First-principles data

compound & system & functional & remark & result \\
\hline
oxygen interstitial near the heterointerface of an amorphous Al$_2$O$_3$ film on amorphous InGa$_3$Zn$_2$O$_8$ & 1.9 Å into the amorphous InGa3Zn2O8 from interface 1, bonded to 2 Ga + 1 Zn at charge +1, bonded to 1 Ga + 1 In + 1 Zn at charge -2 & hybrid DFT (HSE06) & one site in one model; the defect moves or rebonds away from this site; this method missed its lab check & Fermi-contact term A$_{iso}$ for O-17, atom of highest spin density, q = +1 -48.3 MHz \\
interstitial F near the interface of amorphous Al2O3 on amorphous InGaZn4O7 & 0.3 Å into the amorphous Al2O3 from interface 1, bonded to 2 Al at charge +3, bonded to 1 Al + 1 Zn at charge -1 & hybrid DFT (HSE06) & one site in one model; this method missed its lab check & Fermi-contact term A$_{iso}$ for O-17, atom of highest spin density, q = 0 -52.8 MHz \\
Sc on Hf's site near the interface of monoclinic HfO2(001) on amorphous SiO2 & 1.1 Å into the monoclinic HfO2 from interface 2, at a site bonded to 7 O & hybrid DFT (HSE06) & one site in one model; this method missed its lab check & Fermi-contact term A$_{iso}$ for O-17, atom of highest spin density, q = 0 -101.2 MHz \\
O atom in an interstitial position near the boundary between orthorhombic Hf$_{0.5}$Zr$_{0.5}$O$_2$(100) and amorphous SiO$_2$ & 3.0 Å into the orthorhombic Hf0.5Zr0.5O2 from interface 2, bonded to 1 Hf + 2 Zr at charge +1, bonded to 1 Hf + 2 Zr at charge -2 & hybrid DFT (HSE06) & one site in one model; the defect moves or rebonds away from this site; its depth differs with its charge; this method missed its lab check & Fermi-contact term A$_{iso}$ for O-17, atom of highest spin density, q = +1 -61.2 MHz \\
O interstitial near the HfO$_2$/GaN(0001) interface & 0.3 Å into the GaN from interface 1, the Ga face, (0001), of GaN against HfO2, bonded to 1 Ga + 1 N at charge 0, bonded to 1 Ga + 2 Hf at charge -2 & hybrid DFT (HSE06) & one site in one model; the defect moves or rebonds away from this site; its depth differs with its charge; this method missed its lab check & Fermi-contact term A$_{iso}$ for O-17, atom of highest spin density, q = -1 -41.4 MHz \\
interstitial O near the interface of amorphous SiO2 on amorphous InGaZnO4 (model 2) & 6.3 Å into the amorphous InGaZnO4 from interface 2, bonded to 1 Ga + 1 In + 1 Zn at charge +2, bonded to 1 Ga + 1 In + 1 Zn at charge -2 & hybrid DFT (HSE06) & one site in one model; this method missed its lab check & Fermi-contact term A$_{iso}$ for O-17, atom of highest spin density, q = +1 -51.5 MHz \\
interstitial O near the interface of Al2O3 on Al0.25Ga0.75N(0001) & 3.8 Å into the amorphous Al2O3 from interface 1, the Ga face, (0001), of Al0.25Ga0.75N against Al2O3, bonded to 2 Al + 1 O at charge 0, bonded to 3 Al at charge -2 & hybrid DFT (HSE06) & one site in one model; this method missed its lab check & Fermi-contact term A$_{iso}$ for O-17, atom of highest spin density, q = -1 -59.6 MHz \\
oxygen interstitial near the heterointerface of an amorphous HfO$_2$ film on amorphous Al$_2$O$_3$ & 1.8 Å into the amorphous HfO2 from interface 1, bonded to 2 Al + 1 O at charge +2, bonded to 4 Al at charge -2 & hybrid DFT (HSE06) & one site in one model; its depth differs with its charge; this method missed its lab check & Fermi-contact term A$_{iso}$ for O-17, atom of highest spin density, q = +1 -56.9 MHz \\
oxygen interstitial near the heterointerface of an amorphous HfO$_2$ film on amorphous In$_2$O$_3$ & 5.0 Å into the amorphous In2O3 from interface 2, bonded to 2 In + 1 O at charge +2, bonded to 3 In at charge -2 & hybrid DFT (HSE06) & one site in one model; the defect moves or rebonds away from this site; its depth differs with its charge; this method missed its lab check & Fermi-contact term A$_{iso}$ for O-17, atom of highest spin density, q = +1 -54.3 MHz \\